The etch step (*Si)Si(OH)3 + H2O2(g) → *Si(OH) + Si(OH)4(g) (H2O2 breaking the last Si-Si back bond; once the site has reacted with 2 H2O) on Si(100)(2×1)-H, one H atop each dimer atom (cell area 1.18 nm²) was studied in transition-state theory on rev-vdW-DF2//r²SCAN+rVV10 (remark: r2SCAN+rVV10 missed its lab check on barriers; a lower path may exist), where its log10 of the rate of crossing the barrier in s⁻¹ (from the gas at 1 Torr, per free site, 25 °C) equals -4.3, its log10 of the rate of crossing the barrier in s⁻¹ (from the gas at 1 Torr, per free site, 250 °C) equals -2.0, its log10 of the rate of crossing the barrier in s⁻¹ (from the gas at 1 Torr, per free site, 600 °C) equals -0.7, its log10 of the rate constant of crossing the barrier in s⁻¹ (from the adsorbed state, 25 °C) equals -0.2, its log10 of the rate constant of crossing the barrier in s⁻¹ (from the adsorbed state, 250 °C) equals 4.9 and its log10 of the rate constant of crossing the barrier in s⁻¹ (from the adsorbed state, 600 °C) equals 7.6.
The etch step (*O)2SiF2 + HF(g) → (*O)SiF3 + *OH (HF breaking the Si-O back bond, with a neighbouring group of the surface as the proton's relay; once the site has reacted with 1 HF) on amorphous SiO2 slab with an areal density of 4.1 OH per nm² (four-coordinate silicon site, initial bond distances 1.57 and 1.57 Å to fluorine, 1.61 and 1.61 Å to oxygen, 1.45 nm² cell) was studied in transition-state theory on rev-vdW-DF2//r²SCAN+rVV10 (remark: r2SCAN+rVV10 missed its lab check on barriers; a higher saddle may lie on the way; one patch of a glass that a learned potential made; one site of one small amorphous model; the surface is metastable, as it has a lower form), where its log10 of the rate of crossing the barrier in s⁻¹ (from the gas at 1 Torr, per free site, 250 °C) equals -8.9, its log10 of the rate of crossing the barrier in s⁻¹ (from the gas at 1 Torr, per free site, 600 °C) equals -4.7, its log10 of the rate constant of crossing the barrier in s⁻¹ (from the adsorbed state, 25 °C) equals -18.8, its log10 of the rate constant of crossing the barrier in s⁻¹ (from the adsorbed state, 250 °C) equals -5.9 and its log10 of the rate constant of crossing the barrier in s⁻¹ (from the adsorbed state, 600 °C) equals 0.9.
Within transition-state theory on rev-vdW-DF2//r²SCAN+rVV10, the reaction GeH4(g) → GeH3* + H* (dissociative adsorption) at the two atoms of one dimer (bare Ge and bare Ge) on clean Si0.5Ge0.5(001)-(2×1) at the in-plane lattice constant of Si (−2.0% strain) (surface supercell of 2.36 nm²) (remark: r2SCAN+rVV10 missed its lab check on barriers; one random arrangement of the alloy) is found to have a log10 of the rate of crossing the barrier in s⁻¹ (from the gas at 1 Torr, per free site, 400 °C) of -0.4, a log10 of the rate of crossing the barrier in s⁻¹ (from the gas at 1 Torr, per free site, 600 °C) of 0.5, a log10 of the rate of crossing the barrier in s⁻¹ (from the gas at 1 Torr, per free site, 800 °C) of 1.1, a log10 of the rate of crossing the barrier in s⁻¹ (from the gas at 1 Torr, per free site, 1000 °C) of 1.5, a log10 of the rate constant of crossing the barrier in s⁻¹ (from the adsorbed state, 400 °C) of 7.0 and a log10 of the rate constant of crossing the barrier in s⁻¹ (from the adsorbed state, 600 °C) of 8.2.